Calculated properties

Task: estimate the RPBE//rev-vdW-DF2 result for CH₃F adsorbed on the Al/Ir termination of IrAl(110) (remark: the same calculation in rev-vdW-DF2 missed its lab check).
Answer: Ead (negative = bound) 0.10 eV and reaction energy to form it from the gases CH₄, HF and H₂ 1.30 eV

Q: What does ωB97M-V//r²SCAN+rVV10 give for NO on H-terminated Si₀.₅Ge₀.₅(100)-(2×1), with one H per dimer atom (coverage 0.82 × 10¹⁴ cm⁻², molecular state) (remark: not checked against measurements; one random arrangement of the alloy; at best metastable, as a reacted form is lower in r2SCAN+rVV10)?
A: The energy of adsorption, negative when adsorption is favorable is -0.13 eV.

Q: What does rev-vdW-DF2 give for NiCl₂ adsorbed on the Al/Ni termination of NiAl(110) (remark: this method missed its lab check)?
A: The Ead (negative = bound) is -3.10 eV and the formation energy relative to Ni(s), HCl(g) and H₂(g) is -1.67 eV.

Q: What does HSE06-D3//r²SCAN+rVV10 give for AsH₃ on the 2×1 reconstructed Si(100) surface terminated by one Cl per dimer atom (coverage 0.85 × 10¹⁴ cm⁻², molecular state) (remark: not checked against measurements)?
A: The energy of adsorption, negative when adsorption is favorable is -0.20 eV.

Task: estimate the optB88-vdW//rev-vdW-DF2 result for HCHO adsorbed on Mo(321) (remark: the same calculation in rev-vdW-DF2 missed its lab check).
Answer: Ead (negative = bound) -2.46 eV and reaction energy to form it from the gases CH₄, H₂O and H₂ -0.20 eV

Task: estimate the RPBE//rev-vdW-DF2 result for Rh(111) with adsorbed SiHCl₃ (remark: the same calculation in rev-vdW-DF2 missed its lab check; some starts fell apart, so it may be short-lived).
Answer: Ead (negative = bound) 0.54 eV and reaction energy to form it from the gases HCl, SiH₄ and H₂ -1.60 eV

Q: What does RPBE-D3//r²SCAN+rVV10 give for SiMe3(NHSiMe3) adsorbed on amorphous Si2N2O with 1.7 NH2, 3.4 OH and 3.4 NH per nm² (coverage 0.85 × 10¹⁴ cm⁻², molecular state) (remark: not checked against measurements; one small patch, and a learned potential made the glass; the surface is metastable, as it has a lower form)?
A: The energy of adsorption, negative when adsorption is favorable is -0.90 eV.

Task: estimate the ωB97M-V//r²SCAN+rVV10 result for H₂O on the AlN(0001) surface with three F atoms per four top-layer Al (coverage 1.00 × 10¹⁴ cm⁻², molecular state) (remark: not checked against measurements; the slab has an unscreened polarization field; a bond of the surface opens).
Answer: energy of adsorption, negative when adsorption is favorable -2.19 eV

Q: What does rev-vdW-DF2//r²SCAN+rVV10 give for SiF₄/anatase-TiO₂(101), clean surface (coverage 0.86 × 10¹⁴ cm⁻², molecular state) (remark: not checked against measurements; at best metastable, as a reacted form is lower in r2SCAN+rVV10)?
A: The energy of adsorption, negative when adsorption is favorable is -0.48 eV.

Task: estimate the RPBE//rev-vdW-DF2 result for TiI₄ adsorbed on the N/Ti termination of TiN(100) (remark: the same calculation in rev-vdW-DF2 missed its lab check; an adsorbed state has a lower form, perhaps behind a barrier).
Answer: Ead (negative = bound) -0.71 eV and formation energy relative to Ti(s), HI(g) and H₂(g) -5.08 eV

Q: What does RPBE-D3//r²SCAN+rVV10 give for SiF4 adsorbed on bare monoclinic HfO2(-111) (coverage 0.76 per nm², intact) (remark: not checked against measurements; at best metastable, as a reacted form is lower in r2SCAN+rVV10)?
A: The energy of adsorption, negative when adsorption is favorable is -1.24 eV.

Q: What does rev-vdW-DF2 give for C2H2 adsorbed on Si-terminated Mo3Si(110) (remark: this method missed its lab check)?
A: The Ead (negative = bound) is -2.30 eV and the formation energy relative to CH₄(g) and H₂(g) is 2.21 eV.